Simulation summary

- barium strontium platinum iodide (BaSr3Pt2I2) (Pm, #6): OFR2 (remark: doubtful: it includes the strain energy of another functional's geometry) E_mix (ref. Sr2PtI and Ba2PtI, both P21/m) 15.96 meV atom⁻¹